Crystal & System & Method & Remark & Thermochemical onset at 0 K [eV] \\
\hline
the gas-phase ion-pair formation e⁻ + Zr(NEtMe)2 → Zr(NEtMe)⁻ + NEtMe⁺ (rearranged) + e⁻ & - & ωB97M-V//ωB97X-D3(BJ) & not checked against measurements; a ground state's spin is unsure; spin-contaminated & 8.53 \\
gas-phase dissociative attachment (e + WCl$_{4}$(OH) → OH + WCl$_{4}$⁻) & - & PBE0-D3(BJ)//ωB97X-D3(BJ) & not checked against measurements & 1.33 \\
gas-phase ion-pair formation e⁻ + IrCp(CO)(NCMe) → IrCp(CO)⁻ + MeCN⁺ + e⁻ & NCMe: acetonitrile & ωB97M-V//ωB97X-D3(BJ) & not checked against measurements & 11.91 \\
the gas-phase dissociative ionization e⁻ + BMe(OiPr) → B(OiPr) + CH3⁺ + 2 e⁻ & - & r2SCAN-D4//ωB97X-D3(BJ) & not checked against measurements & 12.70 \\
gas-phase dissociative electron attachment e⁻ + B(vinyl)3 → B(vinyl)2⁻ + C2H3 & - & PBE0-D3(BJ)//ωB97X-D3(BJ) & not checked against measurements & 3.76 \\
dissociative attachment process e + MnOF$_{2}$ → F + MnOF⁻ in the gas phase & - & ωB97M-V//ωB97X-D3(BJ) & not checked against measurements; the double hybrid and the other functionals disagree & 1.73 \\
gas-phase ion-pair formation e⁻ + Zr(NH2)2(NMe2)2 → Zr(NH2)(NMe2)2⁺ + NH2⁻ + e⁻ & - & ωB97M-V//ωB97X-D3(BJ) & not checked against measurements & 8.95 \\
gas-phase dissociative electron attachment e⁻ + MoCl4(OMe) → MoCl4⁻ + OCH3 & - & PBE0-D3(BJ)//ωB97X-D3(BJ) & not checked against measurements & -0.58 \\
gas-phase ion-pair formation e⁻ + GeH3Et → GeH2Et⁺ + H⁻ + e⁻ & - & PBE0-D3(BJ)//ωB97X-D3(BJ) & not checked against measurements & 10.06 \\
gas-phase dissociative electron attachment e⁻ + OsMe3 → OsMe2⁻ + CH3 & - & CCSD(T)//ωB97X-D3(BJ) & not checked against measurements & 1.38 \\
gas-phase ion-pair formation e⁻ + SiF4(NHMe2) → SiF4⁻ + HNMe2⁺ + e⁻ & - & ωB97M-V//ωB97X-D3(BJ) & not checked against measurements & 9.10 \\
gas-phase dissociative electron attachment e⁻ + i-C4H10 → tBu + H⁻ & parent molecule: isobutane & B2GP-PLYP-D3(BJ)//ωB97X-D3(BJ) & not checked against measurements & 3.47 \\